Simulation summary

[hybrid DFT (HSE06)] Au6AgAl2 (space group Fmmm): ΔE_f = -0.22 eV/atom
[DFT (r2SCAN)] V3Cr4 (space group R-3), under uniaxial strain of +0.5% in the [0001] direction: electronic DOS in a window of about ±0.4 eV centered on the Fermi energy = 0.872 states/eV per atom, strain-induced change in total energy = 0.115 meV atom⁻¹, stress along the uniaxial loading direction (positive for tension) = 0.564 GPa
[GLLB-SC] CdClI (space group P21/m), under uniaxial strain of +2.4% in the [001] direction: electron band mass = 0.37 m_0
[DFT (LDA)] V7Co (space group Im-3m): electronic DOS in a window of about ±0.2 eV centered on the Fermi energy = 1.301 states/eV per atom
[PET-OMat-S (machine-learned potential)] Hg2Zn5Se2Te5 (space group R3m): ΔE_f = -0.40 eV/atom
[r2SCAN+D3(BJ)] Zr2PtS4Se2 (space group Cm): ΔE_f = -1.30 eV/atom
[DFT (r2SCAN)] SrRh2Si2 (space group I4/mmm): elastic stiffness constant C33 = 84.48 GPa, elastic stiffness constant C44 = 77.74 GPa, frequency of the highest optical mode at Γ in the computed cell = 361.4 cm-1, Poisson's ratio (Voigt–Reuss–Hill average) = 0.191, polycrystalline P-wave velocity = 5.386 km/s, polycrystalline shear wave velocity = 3.330 km/s
[PBE0] CdMnSe2 (space group Cm), +1.6% isotropic strain within the (001) plane: magnetization M = 0.00 μB/atom
[hybrid DFT (HSE06)] TiMo (space group Fd-3m): bulk modulus = 193 GPa
[DFT (r2SCAN)] Ba3GeO (space group Pm-3m), keeping the Ba3SnO lattice: polycrystalline P-wave velocity = 3.591 km/s, polycrystalline shear wave velocity = 2.179 km/s, Debye temperature from elastic constants = 224.3 K
[DFT (r2SCAN)] ordered Ge0.875Si0.125 (space group P-43m): G_VRH = 57.89 GPa, Hill-averaged Young's modulus = 138.3 GPa, elastic stiffness constant C11 = 133.5 GPa, elastic stiffness constant C12 = 46.63 GPa, elastic stiffness constant C44 = 70.18 GPa
[DFT-PBEsol] Ga2Al3NSb4 (space group R3m): ΔE_f = -0.01 eV/atom